transition-state theory on optB88-vdW//r2SCAN+rVV10 gives the reaction O-H* + Mo(NMe2)4 → O-Mo(NMe2)3* + HNMe2 (Mo(NMe2)4 = tetrakis(dimethylamido)molybdenum) at a full inhibitor layer of (dimethylamino)trimethylsilane (bound by SiMe3(NMe2) + H* → SiC3H9* + C2H7N; 2.8 per nm²), less one molecule per cell, on a-SiO2 with a surface OH coverage of 4.1 per nm² (supercell area 1.45 nm², p_gas = 10 Pa) (remark: not checked against measurements; from a constrained structure, not a true saddle; its electronic state is in doubt; one patch of a glass that a learned potential made; the slab has a lower form; with estimated vibrations) a log10 of the net rate per site in s⁻¹ at 150 °C, for this reaction in the absence of competing ones of -6.1, a log10 of the net rate per site in s⁻¹ at 250 °C, for this reaction in the absence of competing ones of -5.9 and a log10 of the net rate per site in s⁻¹ at 350 °C, for this reaction in the absence of competing ones of -5.7.